formula, symmetry, method, remark, enthalpy of formation [eV per atom], expt.
Pd₃Ni₃Ge₂Si, P-62m, SCAN, doubtful: it includes the strain energy of another functional's geometry, -0.54, -
BaGa₂Se₂Te₂, Cccm, r2SCAN, -, -1.10, -
LaCuGe₂Si, I4mm, MS0, doubtful: it includes the strain energy of another functional's geometry, -0.41, -
In₇Al, P-6m2, MS0, doubtful: it includes the strain energy of another functional's geometry, 0.06, -
YNiHgSn₂, I-4m2, LDA, -, -0.18, -
NaAg₃ZrSe₄, P-43m, HSE06, -, -0.86, -
Co₃Ag₂Ru₃, P3m1, LDA, not the ground state; doubtful: it includes the strain energy of another functional's geometry, 0.31, -
Ba₂MgH₆, P-3m1, r2SCAN, -, -0.57, -
Sr₃La₂O₆, I4/mmm, SevenNet-0 (machine-learned potential), -, -2.83, -
TiHfZr₂, P4/mmm, PBEsol, -, 0.08, -
CsRbS, R-3m, HSE06, -, -1.07, -
TlScCdF₆, P312, r2SCAN, -, -3.12, -
Al2Se5, I4/m, PBEsol, -, -0.56, -
AgNO3, R-3c, HSE06, -, -0.26, AgNO3 (Pbca): formation enthalpy -129.39 kJ/mol (298 K)
Sr₅BaO₆, C2/m, LDA, doubtful: it includes the strain energy of another functional's geometry, -3.06, -
FrNaCuPo₂, I-4m2, PBEsol, -, -0.31, -
HfTaNbC₂, Imm2, PBEsol, -, -0.74, -
YNi₂Zn₄, I4/mmm, AM05, -, -0.30, -
Be₂Sn₂BiSb₃, C2, r2SCAN, -, 0.01, -
V4N2AsSb, P-6m2, mBEEF, -, -0.67, -
MgBeZn₂O₄, I-42m, r2SCAN, -, -2.27, -
K₂MgZrS₄, P2/m, HSE06, -, -1.62, -
Pt₃S₈, R-3, PBEsol, -, -0.22, -
V₆NiPt, Pm-3, HSE06, -, -0.32, -
In₄AlN₅, Imm2, r2SCAN, -, -0.35, -
La₄Ag₂O, I4/mmm, WC, -, -0.91, -
TaVGe, Fmmm, PBEsol, -, -0.22, -
PbCdSn₂Te₄, Pmmm, HSE06, -, -0.35, -
Ba₂CaTa₂O₈, R-3m, r²SCAN+D3(BJ), doubtful: it includes the strain energy of another functional's geometry, -3.19, -
CsRb₃S₂, P-4m2, LDA, doubtful: it includes the strain energy of another functional's geometry, -1.12, -
CoSnSi, F-43m, r2SCAN, -, 0.00, -
germanium disulphide, P2₁/c, SCAN+rVV10, -, -0.43, GeS2 (phase not stated): formation enthalpy -125.4 kJ/mol (298 K)